cubic AlP, Bi dopant on a P site (Bi_P) by HSE06 → zero-phonon line (ZPL) for electron capture at q = +1 2.06 eV, lattice reorganization energy λ (e⁻ capture, initial q = +1) 0.34 eV, mean phonon energy ħω for electron capture at q = +1 43 meV, lower bound on the HR factor for electron capture at charge +1 8.0, configuration-coordinate crossing-point barrier for electron capture by the +1 charge state 2.16 eV, PL band maximum ħω_max for radiative capture of a CBM electron in charge state +1 1.72 eV
C [Fd-3m], Y on C's site, net spin 0 μB at charge +1 and 1 μB at charge 0 by r2SCAN (remark: the spin is unsure; may be a broken-symmetry spin state; such energies were too low in their lab check) → vertical transition energy for radiative electron capture, initial charge state +1 3.56 eV, vertical defect-to-conduction-band transition energy, initial charge 0 3.72 eV, Eem for hole capture at q = 0 (vertical, if radiative) 0.64 eV, vertical absorption energy for exciting a valence band electron to the defect at charge +1 0.80 eV
initially bare GaN(10-10), after replacing 3.0 N per nm² by 3 F each, reaction N(surface) + 3/2 F2(g) → 3 F(surface) + 1/2 N2(g), 0.99 nm² cell by rev-vdW-DF2//r2SCAN+rVV10 (remark: not checked against measurements) → integral reaction energy at this coverage, averaged from zero coverage -10.59 eV
low quartz (SiO2), Al–K complex (Al_Si–K_i), most stable geometry for each charge state by r2SCAN (remark: depends on the cell's size; not checked against measurements) → lowest eigenvalue of the elastic dipole tensor in charge state 0 (positive for lattice expansion) 7.1 eV, median of the three elastic dipole tensor eigenvalues for the defect with charge 0 (positive when the crystal tends to expand) 8.7 eV, highest principal component of the elastic dipole tensor, P_max (charge state 0, positive for expansion of the host) 15.1 eV
the reactant complex of the gas-phase oxidative addition RhCp(CO) + HF → RhHCpF(CO), singlet by r2SCAN-D4//ωB97X-D3(BJ) (remark: not checked against measurements) → relative enthalpy ΔH at 298 K (isolated reactants taken as zero) -37.9 kJ/mol
rearranged form of bare β-Si3N4(0001), one impact of a neutral 5 eV O atom, incident along the normal, on a line that passes 1.78 Å from N 0.8 Å below the top and 0.46 Å from Si 1.9 Å below the top, slab at 0 K by r2SCAN molecular dynamics (remark: the total energy wasn't well conserved; one trajectory, not a mean) → max. recoil KE of any Si slab atom 2.39 eV, max. recoil KE of any N slab atom 0.62 eV
Ru2Al3 [No. 139], Sn dopant on an Al site (Sn_Al), lowest-energy inequivalent site by optB86b-vdW on r2SCAN geometries (remark: not checked against measurements) → Sn impurity formation energy, referenced to bulk Sn and bulk Al 1.17 eV
RhAl [No. 221], Pt diffusion via vacancies, Rh-site species + V_Rh pair, chemical-potential range cut off by elemental precipitation or spontaneous vacancies, stability against other compounds not imposed by RPBE on r2SCAN geometries (remark: the same calculation in r2SCAN missed its lab check; an upper bound; diffusion in real samples may be far faster) → Ea for diffusion, equilibrium cv, Rh-rich 4.60 eV, Ea for diffusion, equilibrium cv, Al-rich 3.01 eV
4H-SiC, Sc–C complex (Sc_Si–C_i), 4H polytype, charge 0, Cs symmetry, local vibrational mode: the only one, mainly a stretch of C-C by PBEsol at r2SCAN's lattice → harm. freq. 1602 1/cm
clean monoclinic HfO2(-111) surface, C atom (bonded to 2 O and C, and to O of the surface) of intact adsorbed CF3COOH, surface concentration Γ = 0.76 nm⁻² by r2SCAN ΔSCF on r2SCAN+rVV10 geometries (remark: not checked against measurements; at best metastable, as a reacted form is lower; a bond of the surface opens) → C 1s binding energy minus that of C bonded to 2 O and C in gaseous CF3COOH -1.59 eV, initial-state C 1s CLS vs. C with 2 O and one C as nearest neighbors in CF3COOH vapor 0.51 eV, C 1s final-state shift vs. C with 2 O and one C as nearest neighbors in CF3COOH vapor -2.10 eV
RuCl4 on the (0001) surface of ruthenium precovered with 5.9 chlorine atoms per nm², surface cell area 1.02 nm² by RPBE//rev-vdW-DF2 (remark: the same calculation in rev-vdW-DF2 missed its lab check on clean surfaces; an adsorbed state may be short-lived; it may split as it lands) → adsorption energy relative to that on the clean surface (positive = destabilized) 3.51 eV
interstitial H near the interface of orthorhombic HfO2(100) on amorphous Al2O3, 3.6 Å into the amorphous Al2O3 from interface 1, bonded to 1 O at charge +1, bonded to 2 Al at charge -1 by r2SCAN (remark: one site in one model; a metastable level in HSE06; the same calculation in HSE06 missed its lab check) → ε(0/-1) − E_VBM (orthorhombic HfO2) 1.65 eV
amorphous In-Ga-Zn oxide (In:Ga:Zn = 2:1:3), Zn atom (bonded to 4 O; 3.22 Å from the defect) at an O vacancy holding one H (charge -1; as H on metal; the missing O was bonded to 1 In, 1 Ga and 1 Zn; nearest metals Zn at 1.7 Å, Ga at 1.7 Å, In at 2.3 Å, In at 2.8 Å and Zn at 3.2 Å) by r2SCAN (remark: such values missed their lab check; a learned potential made the glass; it may ionize in a larger cell; metals trap two of the electrons, and in HSE06 such forms are almost never as stable as charge +1) → zinc-67 quadrupolar coupling C_Q -10.0 MHz, quadrupole asymmetry parameter η 0.49
MoCl4 + Si2Cl6 → Mo(SiCl3)Cl3 + SiCl4 (silylation, gas phase) by transition-state theory with Eckart tunneling on PW6B95-D3(BJ)//ωB97X-D3(BJ) (remark: not checked against measurements) → log10 k at 100 °C (high-pressure limit, k in cm³ molecule⁻¹ s⁻¹) -37.4, log10 k at 200 °C (high-pressure limit, k in cm³ molecule⁻¹ s⁻¹) -32.8, log10 k at 300 °C (high-pressure limit, k in cm³ molecule⁻¹ s⁻¹) -29.7, log10 k at 400 °C (high-pressure limit, k in cm³ molecule⁻¹ s⁻¹) -27.5
Si2N2O, primary N recoil, Si2N2O-type structure (a > b > c), 3 Si neighbours, 200 atoms, 0 K, knock-on launched ≈3° from [-100], 76° off the nearest bonded-neighbour direction, 0.2 Å impact parameter with the N atom 3.9 Å ahead by r2SCAN molecular dynamics (remark: this method missed its lab check in oxides; from the kinematics of one head-on collision with a free atom) → E_min of Xe ions to transfer Ed (any surviving defect) 51.7 eV, electron beam energy threshold for any lasting displacement damage 104 keV
diamond cubic Si [Fd-3m], Zn on Si's site, charge -2 by HSE06 (partly with r2SCAN force constants) + T-matrix (remark: not checked against measurements) → first (lowest) phonon-scattering resonance frequency, from phase shifts, whether sharp or broad 3.0 THz
AsH3 on an otherwise clean Pd(111) surface, molecular adsorbate, areal density 0.95 nm⁻² by r2SCAN+rVV10 (remark: at best metastable, as a reacted form is lower in r2SCAN+rVV10) → shortest As-Pd bond length between adsorbate and surface 2.55 Å, largest As-H bond length change upon adsorption 0.002 Å
Al(acac)(CH3)2* → Al(acac)(CH3)* + CH3* on Mo(111), acac: acetylacetonate by RPBE//rev-vdW-DF2 (remark: this method puts whole depositions too far uphill) → reaction energy for separately adsorbed reactants and products -0.29 eV
TiAlN2 [No. 141], Cr at an interstitial site (Cr_i), alloy with ordered site occupancies by r2SCAN → partial charge on chromium from Bader analysis 0.10 e, μ(Cr) 0 μ_B, defect relaxation volume 20.6 Å^3, minimum Cr-N distance 1.83 Å, minimum Cr-Al distance 2.09 Å, minimum Cr-Ti distance 2.25 Å
cubic Y2O3 [Ia-3], Al on Y's site, charge +2, spin 1, on the Y site with 6 O at a mean 2.28 Å, about C2 symmetry, nucleus: O with 1 Al at 1.85 Å and 3 Y at 2.43 to 2.66 Å, 2.81 Å from the atom with the most spin, mean of 2 alike by PBEsol on HSE06 geometries → ¹⁷O A_iso -3.77 MHz, uniaxial hyperfine constant b of the oxygen-17 nucleus (A∥ = a + 2b) -7.87 MHz, ¹⁷O CQ -1.38 MHz, site spin magnetisation (Voronoi-cell integration) 0.169 electrons
amorphous GaZnO_x (Ga/Zn = 1/5), Zn atom (bonded to 4 O; 3.82 Å from the defect) at an O vacancy holding one H (charge -1; as H on metal; the missing O was bonded to 4 Zn; nearest metals Zn at 1.6 Å, Zn at 1.8 Å, Zn at 1.8 Å, Zn at 2.5 Å and Zn at 3.4 Å) by HSE06 on r2SCAN geometries (remark: such values missed their lab check; a learned potential made the glass; metals trap two of the electrons, and in HSE06 such forms are almost never as stable as charge +1) → zinc-67 quadrupolar coupling C_Q -15.1 MHz
rock salt-type AlN:Mg,Ge (25% Mg, 25% Ge, relative to all cations), zero stress, one Al24Mg12Ge12N48 special quasirandom structure (SQS) by r2SCAN+rVV10 → Bader charge of Al (average) 2.53 e, Bader charge of Ge (average) 2.15 e, Bader charge of Mg (average) 1.72 e, Bader charge of N (average) -2.23 e
amorphous SnO2, reaction Sn-O + NH3 → Sn-NH2 + H-O of one molecule with one Sn-O bond, at one 2.01 Å bond picked for a low transition state, with the attacked Sn bonded to 6 O, and the leaving O to 3 Sn at angles of 132° and 138° to the bond by transition-state theory on r2SCAN+rVV10 (remark: not checked against measurements; a learned potential made the glass; other bonds change too; includes the molecule's move from another atom, where it may react more easily; the attacked bond doesn't fully break; no tunnelling or back reaction) → log10(A/s⁻¹) at 25 °C (ZPE term included in A) 14.4, log10(A/s⁻¹) at 400 °C (ZPE term included in A) 13.5, log10(A/s⁻¹) at 900 °C (ZPE term included in A) 13.2
Hf-O bond-breaking reaction in wet etching of Hf silicate by aqueous H3PO4 (cluster model HfF3-OSi(OH)3), 3 additional explicit water molecules, 1 M etchant, pathway in which the metal first binds the incoming group by PBE0-D3(BJ)/SMD//B3LYP-D4 (remark: this method missed its lab check; the change with temperature is unreliable; the metal has fewer neighbors than in many solids, so may react far more easily than its film; the metal may hold too few waters; ωB97M-V's barriers on metals are below measured ones; forms with a further bridge, which can be much lower, were left out) → log10 of the reaction rate per bond in 1/s from the Eyring equation at 80 °C with 1 M etchant 5.9, log10 of the reaction rate per bond in 1/s from the Eyring equation at 160 °C with 1 M etchant 7.1